Simulation summary

formula  space group  theory  remark  r2SCAN activation energy for H2 dissociation from the gas phase [eV]  energy of the H2 dissociation transition state with the r2SCAN functional [eV]
(110)-oriented MnGa4 surface  Im-3m  DFT (r2SCAN)  on (110), nearest to Mn  0.252  0.25